Computed values

Formula & Symmetry & Case & Method & Result \\
\hline
Mg10Ni5Sc4O21 (magnesium nickel scandium oxide) & C2/c, #15 & - & r²SCAN+U & volume 10.0 Å³ per atom \\
MgCo2Ga4Ge & P2 & (111) surface & RPBE & adsorption energy of H by RPBE -0.25 eV \\
Rb2Y3BO4N2 & R-3m, #166 & - & DFT (r2SCAN) & calculated band gap 3.41 eV \\
La3Fe5O12 & Ia-3d & - & r²SCAN+U & shear modulus 69 GPa; Young's modulus 179 GPa \\